Computed values

bare Mo(110), surface Mo atom (bonded to 10 Mo, and to Zn of the adsorbate; level with the adsorbate-free surface's top heavy atom; one of 3 alike) beside the adsorbed product of the step ZnEt2 → ZnEt* + Et*, coverage 0.89 per nm² by PBEsol ΔSCF on r²SCAN+rVV10 geometries (remark: its lab check passed, but had no case like this; the product may have lower forms) → binding energy E_b of the molybdenum 3d5/2 level with respect to the Fermi energy after calibration to one experimental line 227.62 eV, E_B(Mo 3d5/2) − E_B(substrate Mo 3d5/2) -0.27 eV
underdense amorphous InGaZnO4 of density 4.75 g/cm³, In atom (neighbours O at 2.00, 2.04, 2.06 and 2.32 Å; nearest metal Zn at 2.96 Å; 2.68 Å from the defect) at an O vacancy (charge +2; the missing O was bonded to 2 In and 1 Zn; nearest metals In at 2.5 Å, Zn at 2.6 Å, In at 2.7 Å, Ga at 3.3 Å and Ga at 3.6 Å) by LAK ΔSCF on r²SCAN geometries (remark: not checked against measurements; a learned potential made the glass; the structure isn't a minimum in HSE06; includes a lasting rearrangement of the glass; without the cell's charged background, about 0.2 eV higher per unit of positive charge) → In 3d core-level binding energy shift relative to the In average in the defect-free film 0.80 eV
one Rh atom on free-standing graphene with a six-atom hole (one ring) whose 6 rim atoms are replaced by O by HSE06+rVV10 on r²SCAN+rVV10 geometries (remark: not checked against measurements) → barrier to cross the sheet from its landing position 1.55 eV
Hf0.5Zr0.5O2 in the tetragonal P42/nmc phase with 6.25% yttrium and 6.25% tantalum substitution on the cation sublattice, -2% biaxial strain relative to the polar phase's (001) plane, lowest-energy orientation for this phase, one Hf14Zr14Y2Ta2O64 SQS cell by HSE06 on r²SCAN+rVV10 geometries (remark: not checked against measurements) → calculated E_g (counting any defect levels) 5.45 eV
beta-gallium sesquioxide, Na_Ga, charge -1, spin 1/2, on the Ga site with 6 O at a mean 2.00 Å, about C1 symmetry, nucleus: O with 3 Ga at 1.84 to 1.97 Å, 2.8 Å from the atom with the most spin by PBEsol on HSE06 geometries → isotropic hyperfine parameter a for ¹⁷O -11.2 MHz, anisotropic ¹⁷O hyperfine coupling constant b (A∥ = a + 2b) -14.7 MHz, oxygen-17 quadrupole coupling constant (QCC) 3.59 MHz, N↑ − N↓ in the atom's Voronoi cell 0.093 electrons
h-BN monolayer, free-standing, with a 21.8° tilt grain boundary of 5- and 7-membered rings with like-atom N-N bonds, and one Mo atom, activated state for permeation through the membrane by r²SCAN+rVV10 (remark: the highest hop lies on one face, not in the crossing) → z − z_mid, with z_mid the mid-plane of the sheet 2.43 Å, Bader partial charge of molybdenum 0.31 e, Hirshfeld magnetic moment of Mo 5.17 μ_B, total magnetic moment 6 μ_B, nearest-neighbor Mo–N distance 2.20 Å, deformation energy of the sheet 0.96 eV
amorphous HfO2 with 6.7 OH per nm², N atom (in C6H18HfN3; bonded to 2 C and Hf; accepting an H bond from O; one of 2 alike) of the adsorbed product of the step O-H* + Hf(NMe2)4 → O-Hf(NMe2)3* + HNMe2, coverage 0.84 per nm² by r²SCAN on r²SCAN+rVV10 geometries (remark: one small patch, and a learned potential made the glass; the product may have lower forms) → ground-state Bader charge of N -1.28 e, final-state Bader charge of N, including the core-hole charge -1.20 e, core-hole-induced increase in the adsorbate's Bader electron count (overestimates CT) 0.19
α-cristobalite SiO2 (101) with silanol number α_OH = 4.9 nm⁻² (single silanols), C atom (bonded to H and 2 C; one of 3 alike) of intact adsorbed MgCp2, adsorbed at a surface density of 0.61 × 10¹⁴ per cm² by r²SCAN ΔSCF on r²SCAN+rVV10 geometries (remark: its lab check passed, but had no case like this; partly dissociated, with a bond stretched by over 18%) → carbon 1s ionisation energy referred to the adsorbate-free surface's vacuum level after calibration against a single measured line 289.16 eV
a 6-atom Au cluster on Ru(0001), lowest heaped or upright form by r²SCAN+rVV10 → minimum intra-cluster Au-Au bond length 2.67 Å, d_min(Ru_surf) 2.65 Å, q_B(cluster) -1.15 e, μ_spin(cluster), Hirshfeld 0.0 μ_B, cluster/support interaction energy with the isolated cluster kept at its adsorbed geometry (positive for attraction) 11.79 eV
gaseous Ru(allyl)Cl(CO), name: (allyl)(carbonyl)chlororuthenium by ωB97X-D3(BJ) → energy of zero-point vibrations 2.232 eV
amorphous phase of HfAl2O5, reaction Al-O + H2O → Al-OH + H-O of one molecule with one Al-O bond, scission of one typical 1.75 Å bond, first shell of attacked Al: 4 O, of departing O: 1 Al + 2 Hf, O-centered angles involving this bond 96° and 126° by r²SCAN+rVV10 (remark: not checked against measurements; a learned potential made the glass; other bonds change too; the search is unsure in glasses with a metal; includes a lasting rearrangement of the glass) → energy of the molecular precursor state relative to the gas-phase molecule plus the empty glass 0.50 eV
gas-phase ion-pair formation e⁻ + Cu(nacnac)(CO) → Cu(CO)⁻ (as loosely held pieces) + nacnac⁺ (rearranged) + e⁻, nacnac: N,N'-dimethyl-2,4-pentanediiminato by PBE0-D3(BJ)//ωB97X-D3(BJ) (remark: not checked against measurements; a ground state's spin is unsure) → thermochemical onset at 0 K 7.99 eV
α-Al2O3 [R-3c], interstitial H, charge +1, C1 symmetry, local vibrational mode: the highest of 3, mainly a stretch of O-H by PBEsol at r²SCAN's lattice (remark: rough, as the stretch pulls hard on its neighbours) → ω_harm 2821 cm⁻¹
CH3CHCH2 adsorbed on Co/Si-terminated CoSi(100) precovered with 15.4 Si per nm², 1.17 nm² cell by rev-vdW-DF2 (remark: this method missed its lab check on clean surfaces; the surface itself rearranges) → chemisorption or physisorption energy (negative if bound) -1.74 eV, change in adsorbate binding energy from the clean surface (positive = weakened, negative = strengthened) -0.42 eV
Ta2C [P-3m1], Si on C's site by optB86b-vdW on r²SCAN geometries (remark: not checked against measurements) → Si impurity formation energy, referenced to bulk Si and diamond 4.04 eV
bare CoSi2(111) slab whose topmost trilayer is Si–Co–Si, Cl atom (bonded to S; one of 2 alike) of intact adsorbed SOCl2, adsorbed at a surface density of 0.91 × 10¹⁴ per cm² by RPBE ΔSCF on r²SCAN+rVV10 geometries (remark: its lab check passed, but had no case like this; at best metastable, as a reacted form is lower) → binding energy E_b of the chlorine 2p3/2 level with respect to the Fermi energy after calibration to one experimental line 197.85 eV
hexagonal Zr5CuSn3 [P6_3/mcm], structure optimized with r2SCAN by HSE06 hybrid DFT → ⟨v_F⟩ 3.31 ×10⁵ m/s
anatase TiO2, (001) film at -0.5% biaxial strain, space group I41/amd, the ideal anatase cell's axes a ≤ b, single domain at 0 K and fixed strain by DFT-LDA (remark: the same calculation in r2SCAN+rVV10 missed its lab check) → relative permittivity normal to the film between −1 and +1 MV/cm 27.5, induced polarization along the film normal at E = 1 MV/cm 2.35 μC/cm², energy density ∫E dP on charging to 1 MV/cm along the surface normal 1.18 J/cm³
reaction Ir(Me-amd)* → Ir* + Me-amd* on Si-terminated IrSi(011) (axes b < a < c), Me-amd: N,N'-dimethylacetamidinate by RPBE//rev-vdW-DF2 → activation barrier relative to the adsorbed reactant 0.98 eV
near-interface O vacancy with N incorporated in an amorphous Al2O3/bixbyite In2O3(001) stack, at a depth of 1.9 Å in amorphous Al2O3 from interface 1 by HSE06 hybrid DFT (remark: one site in one model; includes a wider rearrangement of the stack; a lower structure may be missing; not checked against measurements) → passivation reaction energy E_r w.r.t. molecular N2, with the Fermi level midway between the VBM and CBM of In2O3 in the bixbyite structure (negative values exothermic) 3.96 eV, passivation reaction energy (negative if exothermic) from NH3, releasing 3/2 H2 (Fermi level at mid-gap of bixbyite In2O3) 5.08 eV
wurtzite-type AlN with lutetium substituted on 4.17% of the cation sites, stress-free, Al46Lu2N48 SQS supercell, one configuration by DFT (PBEsol) → longitudinal acoustic velocity along c (open circuit) 9.89 km s⁻¹
a free-standing (001) film of 6 cation layers cut from polar orthorhombic (Pca21) Hf0.5Zr0.5O2, polar axis c, Hf and Zr in alternate planes, with 1 × (OH⁻ added on the positive face and H⁺ added on the negative face) per 26 Å² cell by r²SCAN+rVV10 (remark: not checked against measurements; sensitive to the arrangement of H; the k-mesh can miss a band edge) → ionization energy at the positive polar face 6.47 eV, ionisation energy I of the surface with negative bound charge 6.33 eV, EA (positive polar face) 2.68 eV, P− surface electron affinity 2.54 eV, calculated E_g (counting any surface states) 3.79 eV
sphalerite-type cadmium(II) telluride, Zn_Cd, defect conc. 1E20/cm³, charge 0 by HSE06 (partly with r²SCAN force constants) + T-matrix and Boltzmann transport (remark: the same calculation in r2SCAN missed its lab check; a lower structure may have been missed; this charge state may not be the stable one) → mean phonon-defect scattering rate at 0.5 THz (mass perturbation only) 0.030 ns⁻¹, mean phonon-defect scattering rate at 1 THz (mass perturbation only) 1.6 ns⁻¹, mean phonon-defect scattering rate at 1.5 THz (mass perturbation only) 9.9 ns⁻¹
InGaZnO4 (R3m) with Sn on 6.25% of the In sites (7.7×10²⁰ cm⁻³), crystal with Ga and Zn in separate layers, periodic array of neutral dopants, at the undoped r2SCAN lattice, no spin-orbit coupling by LAK on r²SCAN geometries (remark: not checked against measurements) → band velocity at the Fermi surface normalized to the undoped band's (corrected for the dopant array's band folding) 0.99, spectral weight of the unfolded band at the Fermi surface 98 %, Sn contribution to the band at the Fermi level 2.8 %, replaced-atom character of the undoped band at the Fermi surface 1.8 %
initially clean β-Si3N4(10-10) with 6.0 N/nm² replaced by F (3 F per N), 1.32 nm² supercell by rev-vdW-DF2//r²SCAN+rVV10 (remark: a rebuilt layer, which a real surface needn't reach) → shift of the vacuum level from the unmodified surface, relative to the potential deep in the slab 0.79 eV
tetragonal moly disilicide [I4/mmm], free-standing [100] NW (diameter 0.56 nm), 6-atom Mo2Si4 repeat unit by r2SCAN meta-GGA (remark: this method missed its lab check on elements' work functions; partly reconstructed from the ideal cut; counted from a Fermi level inside its gap) → WF 4.28 eV
an isolated pair of neutral B and Ti atoms, lowest electronic state found, classical scattering by the repulsive part of the potential, by centre-of-mass energy by scalar-relativistic LDA (remark: not checked against measurements) → cross section for momentum transfer at an energy of 100 eV 1.80 Å², cross section for momentum transfer at an energy of 300 eV 1.01 Å², cross section for momentum transfer at an energy of 1000 eV 0.416 Å², cross section for momentum transfer at an energy of 3000 eV 0.162 Å²
aqueous Ge–Si cleavage reaction between HF2⁻ and Ge(OSiH3)2(SiH3)-SiH3 (a molecular model of SiGe with a native oxide overlayer), 3 additional explicit water molecules, 1 M etchant, associative mechanism by LC-ωPBE-D3(BJ)/SMD//B3LYP-D4 (remark: this method missed its lab check; rough, as its top isn't a saddle; ωB97M-V's barriers for Ge and SiGe are far above those from measured etch rates) → ΔG‡(25 °C, largest rise from reactants or any earlier minimum) 159.3 kJ/mol, log10(k_Eyring/s⁻¹) per bond at 25 °C with 1 mol/L etchant -15.1
neutral P atom interacting with a neutral Bi atom in vacuum, lowest electronic state found, relative to the separated-atom limit by scalar-relativistic Hartree-Fock (remark: not checked against measurements) → interaction energy at a separation of 0.3 Å 7397.3 eV, interaction energy at a separation of 0.35 Å 5012.3 eV, interaction energy at a separation of 0.4 Å 3505.7 eV, interaction energy at a separation of 0.45 Å 2506.8 eV, interaction energy at a separation of 0.5 Å 1836.0 eV, interaction energy at a separation of 0.6 Å 1052.0 eV
NH/γ-TiAl(110) (Al-terminated), supercell area of 1.37 nm² by r²SCAN+rVV10//rev-vdW-DF2 (remark: not checked against measurements; the surface itself rearranges; may be far too high, as forms that rebuild the surface were set aside; the slab's lower magnetic state isn't used) → average formation energy per adsorbate at a coverage of 15.3 nm⁻², relative to gas-phase NH3 and H2 -0.84 eV
a-In–Ga–Zn–O with cation ratio In:Ga:Zn = 1:1:2, Zn atom (bonded to 4 O; to 5 O without the defect; 2.39 Å from the defect) at an O vacancy holding one H (charge +1; as H on metal; the missing O was bonded to 1 In, 1 Ga and 2 Zn; nearest metals In at 2.0 Å, Zn at 2.3 Å, Zn at 2.4 Å, Ga at 2.7 Å and Zn at 3.5 Å) by LAK on r²SCAN geometries (remark: such values missed their lab check; a learned potential made the glass; includes a lasting rearrangement of the glass) → C_Q (e²qQ/h) of ⁶⁷Zn -21.3 MHz
SiGe (F-43m) with Ga on 3.12% of the Ge sites (7.3×10²⁰ cm⁻³), ordered alloy, periodic array of neutral dopants, at the undoped r2SCAN lattice, no spin-orbit coupling by r2SCAN meta-GGA (remark: the same calculation in HSE06 missed its lab check) → calculated carrier-induced bandgap shift at matched hole density (undoped host, uniform neutralising background) 0.016 eV, optical effective mass of the undoped host with the same number of holes in a jellium background 0.318 m₀, bare plasma frequency ω_p of the pristine host at equal hole density in a uniform neutralising background 1.78 eV